Computed values

polar orthorhombic (Pca21) ZrO2 with Ce on 6.25% of the cation sites, (001) film at +1% biaxial strain, one quasi-random Zr30Ce2O64 cell
functional: r²SCAN+rVV10
Z*(Ce), mean: 5.53 e
Z*(Zr), mean: 5.40 e
Z*(O), mean: -2.71 e

Ce-doped m-HfO2 (P21/c), 6.25 cat% Ce, clamped to the polar phase's (001) plane at +3% biaxial strain, in its own lowest orientation, one quasi-random Hf30Ce2O64 cell
functional: r²SCAN+rVV10
Z*(Ce), mean: 5.41 e
Z*(Hf), mean: 5.16 e
Z*(O), mean: -2.59 e

polar orthorhombic (Pca21) HfO2 with Ce on 37.5% of the cation sites, stress-free, one quasi-random Hf20Ce12O64 cell
functional: r²SCAN+rVV10
remark: the polar phase is strongly distorted
Z*(Ce), mean: 5.54 e
Z*(Hf), mean: 5.40 e
Z*(O), mean: -2.72 e

Ce-doped m-Hf0.25Zr0.75O2 (P21/c), 3.12 cat% Ce, stress-free, one quasi-random Zr24Hf7CeO64 cell
functional: r²SCAN+rVV10
Z*(Ce), mean: 5.50 e
Z*(Zr), mean: 5.30 e
Z*(Hf), mean: 5.23 e
Z*(O), mean: -2.64 e

polar orthorhombic (Pca21) ZrO2 with Ce on 3.12% of the cation sites, stress-free, one quasi-random Zr31CeO64 cell
functional: r²SCAN+rVV10
Z*(Ce), mean: 5.54 e
Z*(Zr), mean: 5.39 e
Z*(O), mean: -2.70 e

m-ZrO2 (P21/c) with Ce on 12.5% of cation sites, arranged so the dopants fill neighbouring cation planes in turn, the planes normal to the polar phase's b axis, stress-free, Zr28Ce4O64 cell
functional: r²SCAN+rVV10
Z*(Ce), mean: 5.53 e
Z*(Zr), mean: 5.37 e
Z*(O), mean: -2.69 e

Ce-doped tetragonal HfO2 (P42/nmc) with 9.38% of the cation sites substituted, stress-free, one quasi-random Hf29Ce3O64 cell
functional: r²SCAN+rVV10
Z*(Ce), mean: 5.36 e
Z*(Hf), mean: 5.32 e
Z*(O), mean: -2.66 e

Ce-doped m-Hf0.5Zr0.5O2 (P21/c), 6.25 cat% Ce, clamped to the polar phase's (001) plane at -3% biaxial strain, in its own lowest orientation, one quasi-random Hf15Zr15Ce2O64 cell
functional: r²SCAN+rVV10
Z*(Ce), mean: 5.56 e
Z*(Hf), mean: 5.24 e
Z*(Zr), mean: 5.30 e
Z*(O), mean: -2.64 e

monoclinic (P21/c) Hf0.5Zr0.5O2 with Ce on 3.12% of the cation sites, stress-free, one quasi-random Zr16Hf15CeO64 cell
functional: r²SCAN+rVV10
Z*(Ce), mean: 5.47 e
Z*(Hf), mean: 5.20 e
Z*(Zr), mean: 5.27 e
Z*(O), mean: -2.62 e

Ce-doped m-Hf0.5Zr0.5O2 (P21/c), 6.25 cat% Ce, stress-free, one quasi-random Hf15Zr15Ce2O64 cell
functional: r²SCAN+rVV10
Z*(Ce), mean: 5.49 e
Z*(Hf), mean: 5.22 e
Z*(Zr), mean: 5.28 e
Z*(O), mean: -2.63 e

polar Pca2₁ phase of HfO2 with 12.5 cat.% Ce, (001) film at 0% biaxial strain, one quasi-random Hf28Ce4O64 cell
functional: r²SCAN+rVV10
Z*(Ce), mean: 5.49 e
Z*(Hf), mean: 5.27 e
Z*(O), mean: -2.65 e

polar Pca2₁ phase of HfO2 with 6.25 cat.% Ce, stress-free, one quasi-random Hf30Ce2O64 cell
functional: r²SCAN+rVV10
Z*(Ce), mean: 5.46 e
Z*(Hf), mean: 5.24 e
Z*(O), mean: -2.62 e

tetragonal (P42/nmc) ZrO2 with Ce on 9.38% of the cation sites, stress-free, one quasi-random Zr29Ce3O64 cell
functional: r²SCAN+rVV10
Z*(Ce), mean: 5.44 e
Z*(Zr), mean: 5.49 e
Z*(O), mean: -2.74 e